DFT results

Task: estimate the DFT-PBEsol result for a neutral C interstitial (C_i) in Nb2CN (Pmmn) (vs. pure elements, 32 atoms/cell).
Answer: formation energy E_f 4.29 eV

Task: estimate the PBE+D4 result for a neutral S monovacancy (V_S) (site 2 of 6) in InSb3S6 (Cm) (vs. pure elements, 30 atoms/cell).
Answer: formation energy E_f 1.64 eV

Q: What does MACE-MPA-0+D3(BJ) (machine-learned potential) give for a neutral Se interstitial (Se_i) in potassium triselenide (Cc) (K-rich limit, 30-atom supercell)?
A: The formation energy E_f is 2.07 eV.

Task: estimate the DFT-PBEsol result for a neutral Ge monovacancy (V_Ge) in GeSi5 (I-4m2) (Ge-rich limit, 30-atom supercell).
Answer: formation energy E_f 3.25 eV

Q: What does DFT-PBEsol give for a neutral H interstitial defect (H_i) in Sn3SiO8 (Cmmm) (vs. pure elements, 24 atoms/cell) (remark: doubtful: it includes the strain energy of another functional's geometry)?
A: The formation energy E_f is 0.43 eV.

Q: What does rev-vdW-DF2 give for a neutral Mo monovacancy (V_Mo) (next to 6 Te and 2 W) in W2Mo2SeTe7 (Pm) (vs. pure elements, 24 atoms/cell) (remark: doubtful: it includes the strain energy of another functional's geometry)?
A: The formation energy E_f is 1.78 eV.

Task: estimate the WC result for a neutral Ca monovacancy (V_Ca) in LiCaN (Pnma) (vs. pure elements, 24 atoms/cell) (remark: doubtful: it includes the strain energy of another functional's geometry).
Answer: formation energy E_f 4.39 eV

Task: estimate the DFT-PBEsol result for a neutral P-on-As antisite (site 1 of 2) in In3Ga2P3As2 (Cm) (30-atom cell, from the pure elements) (remark: doubtful: it includes the strain energy of another functional's geometry).
Answer: formation energy E_f -0.02 eV

Q: What does SevenNet-0 (machine-learned potential) give for a neutral O monovacancy (V_O) (site 5 of 6) in Pb3ZrTi2O9 (Pmm2) (vs. pure elements, 30 atoms/cell)?
A: The formation energy E_f is 5.37 eV.

Q: What does PET-OMat-S+D3(BJ) (machine-learned potential) give for a neutral Ba vacancy in BaTiO3 (Pm) (30-atom cell, from the pure elements)?
A: The formation energy E_f is 9.02 eV.

Task: estimate the PET-OMat-S (machine-learned potential) result for a neutral C monovacancy (V_C) (site 1 of 2) in Zr5Al2C3 (C2/m) (vs. pure elements, 30 atoms/cell).
Answer: formation energy E_f 2.37 eV

Q: What does DFT-PBEsol give for a neutral S vacancy in PbS2 (I4/mcm) (24-atom cell, S-rich)?
A: The formation energy E_f is 0.60 eV.

Task: estimate the DFT-PBEsol result for a neutral O vacancy (site 1 of 2) in SiO2 (Pna21) (24-atom cell, Si-rich) (remark: doubtful: it includes the strain energy of another functional's geometry).
Answer: formation energy E_f 0.85 eV

Q: What does DFT-PBE give for a neutral Si vacancy (next to 1 Co and 3 Ni) in CoNi2Si6 (P-3m1) (36-atom cell, from the pure elements) (remark: doubtful: it includes the strain energy of another functional's geometry)?
A: The formation energy E_f is 1.46 eV.

Task: estimate the DFT-PBE result for a neutral Al monovacancy (V_Al) (14-fold site) in Ru2CoAl3 (Cmmm) (vs. pure elements, 24 atoms/cell) (remark: doubtful: it includes the strain energy of another functional's geometry).
Answer: formation energy E_f 3.97 eV

Task: estimate the DFT-PBEsol result for a neutral Ge monovacancy (V_Ge) (site 5 of 5) in Sn2Si3Ge5 (Cm) (vs. pure elements, 30 atoms/cell).
Answer: formation energy E_f 1.16 eV

Q: What does DFT-PBE give for a neutral S monovacancy (V_S) (site 1 of 2) in Pb5S4Se (C2/m) (vs. pure elements, 30 atoms/cell)?
A: The formation energy E_f is 2.14 eV.

Q: What does DFT-PBE give for a neutral Si monovacancy (V_Si) in W2SiGe (Pmm2) (vs. pure elements, 32 atoms/cell)?
A: The formation energy E_f is 3.30 eV.

Task: estimate the AM05 result for a neutral Cl vacancy (site 2 of 2) in Na3Li3Cl4I2 (P2/m) (24-atom cell, from the pure elements) (remark: doubtful: it includes the strain energy of another functional's geometry).
Answer: formation energy E_f 4.25 eV

Q: What does SevenNet-l3i5 (machine-learned potential) give for a neutral Ge vacancy in β-Ge3N4 (P63/m) (28-atom cell, N-rich)?
A: The formation energy E_f is 8.93 eV.

Task: estimate the DFT-r2SCAN result for a neutral Ta monovacancy (V_Ta) in TaWSi4 (C2/m) (vs. pure elements, 36 atoms/cell) (remark: doubtful: it includes the strain energy of another functional's geometry).
Answer: formation energy E_f 4.53 eV

Task: estimate the DFT-PBE result for a neutral H monovacancy (V_H) in monoclinic sodium hydroxide (vs. pure elements, 24 atoms/cell) (remark: doubtful: it includes the strain energy of another functional's geometry).
Answer: formation energy E_f 2.71 eV

Task: estimate the PET-OMat-S (machine-learned potential) result for a neutral Pt monovacancy (V_Pt) in TiPtSi (F-43m) (vs. pure elements, 24 atoms/cell).
Answer: formation energy E_f 3.44 eV

Q: What does DFT-r2SCAN give for a neutral Se monovacancy (V_Se) (site 1 of 3) in Cd8S4Se3Te (Pm) (vs. pure elements, 32 atoms/cell) (remark: doubtful: it includes the strain energy of another functional's geometry)?
A: The formation energy E_f is 3.41 eV.

Task: estimate the PET-OMAD-S (machine-learned potential) result for a neutral B monovacancy (V_B) in AlB2-type titanium diboride (Ti-rich limit, 24-atom supercell).
Answer: formation energy E_f 1.40 eV

Q: What does LAK give for a neutral O interstitial (O_i) in cristobalite-type boron phosphate (vs. pure elements, 48 atoms/cell) (remark: doubtful: it includes the strain energy of another functional's geometry)?
A: The formation energy E_f is 2.87 eV.

Q: What does WC give for a neutral Zn monovacancy (V_Zn) (site 2 of 2) in Zn5C2Te (P31m) (biaxially strained by -2% in the (0001) plane (ordered-cell indices), supercell of 24 atoms, chemical potentials of the pure elements)?
A: The formation energy E_f is 2.18 eV.

Q: What does WC give for a neutral Ge monovacancy (V_Ge) in Ge3Si3N8 (P-6) (vs. pure elements, 28 atoms/cell) (remark: doubtful: it includes the strain energy of another functional's geometry)?
A: The formation energy E_f is 8.87 eV.

Task: estimate the r2SCAN+D3(BJ) result for a neutral O monovacancy (V_O) (next to 1 Al and 1 Cu) in Cu3In2AlO6 (C2/m) (vs. pure elements, 36 atoms/cell).
Answer: formation energy E_f 4.42 eV

Task: estimate the DFT (LDA) result for a neutral Te monovacancy (V_Te) in tin ditelluride (I41/amd) (Sn-rich limit, 24-atom supercell) (remark: doubtful: it includes the strain energy of another functional's geometry).
Answer: formation energy E_f 0.02 eV

Task: estimate the PET-MAD-S 1.6 (machine-learned potential) result for a neutral Ti vacancy in TiNb2CN2 (I4mm) (30-atom cell, from the pure elements).
Answer: formation energy E_f 3.18 eV

Q: What does SevenNet-0 (machine-learned potential) give for a neutral N monovacancy (V_N) (next to 3 Ga and 3 Sc) in YSc2Ga2N5 (R-3m) (vs. pure elements, 30 atoms/cell)?
A: The formation energy E_f is 2.52 eV.